DFT results

[PBEsol on r²SCAN geometries] ZrC (zirconium carbide) (Fm-3m, cubic), vacancy-mediated rhodium diffusion, substituting for C, as a complex with a vacant C site (remark: the same calculation in r2SCAN missed its lab check): activation energy of diffusion at a fixed vacancy concentration = 2.22 eV
[PBEsol on r²SCAN geometries] Ni-Al compound NiAl (Pm-3m, cubic), vacancy-mediated niobium diffusion, substituting for Ni, as a complex with a vacant Ni site (remark: the same calculation in r2SCAN missed its lab check; an upper bound): activation energy of diffusion at a fixed vacancy concentration = 2.51 eV
[PBEsol on r²SCAN geometries] Ni3Si (nickel silicide) (Pm-3m, cubic), vacancy-mediated magnesium diffusion, substituting for Ni, as a complex with a vacant Ni site (remark: the same calculation in r2SCAN missed its lab check; an upper bound): activation energy of diffusion at a fixed vacancy concentration = 0.98 eV
[PBEsol on r²SCAN geometries] NiSi2 (nickel silicide) (Fm-3m, cubic), vacancy-mediated lanthanum diffusion, substituting for Si, as a complex with a vacant Si site (remark: the same calculation in r2SCAN missed its lab check; an upper bound): activation energy of diffusion at a fixed vacancy concentration = -1.05 eV
[r2SCAN meta-GGA] TaN (tantalum nitride) (P-6m2, hexagonal), vacancy-mediated iron diffusion, substituting for N, as a complex with a vacant N site (remark: this method missed its lab check; may not be converged with the cell's size; a lower path may be missing): activation energy of diffusion at a fixed vacancy concentration = 1.71 eV
[RPBE on r²SCAN geometries] NbC (Fm-3m), Au migration by the vacancy mechanism, on Nb's site, paired with a vacancy of Nb (remark: the same calculation in r2SCAN missed its lab check; the ideal crystal is unstable in this method; an upper bound): activation energy of diffusion at a fixed vacancy concentration = 2.06 eV
[r2SCAN meta-GGA] HfC (hafnium carbide) (Fm-3m, cubic), vacancy-mediated rhodium diffusion, substituting for C, as a complex with a vacant C site (remark: this method missed its lab check): activation energy of diffusion at a fixed vacancy concentration = 3.01 eV
[r2SCAN meta-GGA] CoSi2 (cobalt silicide) (Fm-3m, cubic), vacancy-mediated palladium diffusion, starting from an Pd_Si–V_Si pair, whose minimum-energy arrangement puts Pd on the Co sublattice (remark: this method missed its lab check; a structure wasn't relaxed in its final electronic state; an upper bound): activation energy of diffusion at a fixed vacancy concentration = 0.91 eV
[PBEsol on r²SCAN geometries] TaB2 (tantalum boride) (P6/mmm, hexagonal), vacancy-mediated niobium diffusion, substituting for Ta, as a complex with a vacant Ta site (remark: the same calculation in r2SCAN missed its lab check): activation energy of diffusion at a fixed vacancy concentration = 6.44 eV
[RPBE on r²SCAN geometries] MoN (molybdenum nitride) (Pnma, orthorhombic), vacancy-mediated gold diffusion, on the Mo site, paired with a V_Mo, axes b < c < a (remark: the same calculation in r2SCAN missed its lab check; the perfect host can distort, which makes this less sure; a structure wasn't relaxed in its final electronic state): activation energy of diffusion at a fixed vacancy concentration = 2.07 eV
[r2SCAN meta-GGA] Ni2Al3 (P-3m1), Cr migration by the vacancy mechanism, on Al's site, paired with a vacancy of Al (remark: this method missed its lab check; an upper bound): activation energy of diffusion at a fixed vacancy concentration = 0.71 eV